Simulation summary

Diffusion of the Ti_In-Vac_In complex in zinc-blende indium phosphide (F-43m) (path: the lowest for long-range travel, charge -2) was studied in DFT (PBEsol), where its migration barrier equals 1.36 eV.
the reaction MoO(NH)* → MoO* + NH* on Mo/N-terminated β-Mo2N(001) was studied in rev-vdW-DF2 (remark: this method missed its lab check), where its activation barrier from the adsorbed reactant equals 1.75 eV.